Computed values

[DFT-r2SCAN] AgZnInTe2Se (P1): max. Γ phonon freq. (computed cell) = 218.0 1/cm, mixing energy relative to AgZnInTe3 and AgZnInSe3 in the Cm structure = 6.453 meV/atom
[Hartree-Fock] CuAlCl4 (I-4): max. Γ phonon freq. (computed cell) = 511.3 1/cm
[MACE-MPA-0 (machine-learned potential)] Ba2AlIn3O8 (P3): max. Γ phonon freq. (computed cell) = 865.7 1/cm
[DFT-PBEsol] MgBe3Te4 (P-43m): max. Γ phonon freq. (computed cell) = 482.4 1/cm, mixing energy relative to BeTe and MgTe in the F-43m structure = 68.11 meV/atom
[DFT-PBEsol] Al3Pb (Pm-3m): max. Γ phonon freq. (computed cell) = 206.7 1/cm
[DFT-HSE06] rock-salt ZnS (Fm-3m): max. Γ phonon freq. (computed cell) = 270.4 1/cm
[DFT-r2SCAN] Cu2CdSnS2Te2 (Fmm2): max. Γ phonon freq. (computed cell) = 293.0 1/cm
[DFT-r2SCAN] Mg5CdSe6 (P31m): max. Γ phonon freq. (computed cell) = 292.9 1/cm, mixing energy relative to CdSe and MgSe in the P63mc structure = 0.895 meV/atom
[SevenNet-0 (machine-learned potential)] LaAgInGa2 (C2): max. Γ phonon freq. (computed cell) = 205.3 1/cm
[DFT-PBEsol] anatase-type SnO2: max. Γ phonon freq. (computed cell) = 724.1 1/cm
[PET-OMat-S+D3(BJ) (machine-learned potential)] Ga2TeSH2 (P1): max. Γ phonon freq. (computed cell) = 4147 1/cm
[DFT-HSE06] Cs2PtH2 (I4/mmm): max. Γ phonon freq. (computed cell) = 1951 1/cm
[PET-MAD-S 1.6 (machine-learned potential)] La5ScRh2Zn4 (I4mm): max. Γ phonon freq. (computed cell) = 173.5 1/cm
[DFT-r2SCAN] ilmenite-type MgSnO3 (R-3): max. Γ phonon freq. (computed cell) = 640.0 1/cm
[AM05] NaLi2I3Br6 (C2/m): max. Γ phonon freq. (computed cell) = 238.3 1/cm, mixing energy relative to NaIBr2 and LiIBr2 in the R-3m structure = 0.263 meV/atom
[vdW-DF3-opt1] Sr2ScSbO6 (Fm-3m): max. Γ phonon freq. (computed cell) = 809.9 1/cm, polycrystalline Poisson's ratio ν (Hill average) = 0.239, v_L (polycrystal) = 7.195 km/s, v_t (polycrystal) = 4.215 km/s, Debye temperature (elastic) = 590.4 K
[DFT-PBEsol] SnSi3Ge4 (Pm): max. Γ phonon freq. (computed cell) = 452.7 1/cm, mixing energy relative to SnGe and SiGe in the Pmna structure = 30.57 meV/atom
[DFT-HSE06] CuAu2SbSe4 (I-4): max. Γ phonon freq. (computed cell) = 225.7 1/cm
[SevenNet-0 (machine-learned potential)] TaNbAs2P2 (P1): max. Γ phonon freq. (computed cell) = 324.2 1/cm, mixing energy relative to TaNbAs4 and TaNbP4 in the Cm structure = 40.63 meV/atom
[DFT-PBEsol] Pb2SnSTeSe (C2) (remark: doubtful: it relaxed to a cell whose proportions differ from the given one's by over 8%): max. Γ phonon freq. (computed cell) = 170.7 1/cm, mixing energy relative to Pb2SnSSe2 and Pb2SnSTe2 in the Imm2 structure = 14.39 meV/atom
[DFT-r2SCAN] NaLi2TaO4 (C2/m): max. Γ phonon freq. (computed cell) = 735.4 1/cm
[HISS] SbLaO3 (R3m): max. Γ phonon freq. (computed cell) = 746.4 1/cm
[SevenNet-0 (machine-learned potential)] Ba2Bi2O2TeS2 (C2/m): max. Γ phonon freq. (computed cell) = 527.6 1/cm
[DFT-r2SCAN] FrMnBr3 (P6_3/mmc) (remark: not the ground state): max. Γ phonon freq. (computed cell) = 220.9 1/cm, largest single-site spin moment (m_max) = 4.602 μ_B